Calculated properties

formula, symmetry, theory, bulk modulus K [GPa]
Au2InSn, Pm, GGA-PBEsol, 84